First-principles data

At the rev-vdW-DF2 level, Hf1 Pt1 S4 (space group P2/m) (+2.4% (100) biaxial strain) shows a ΔE vs. the undeformed cell of 9.809 meV atom⁻¹ and a mean in-plane stress σ∥ (positive = tensile) of 3.249 GPa.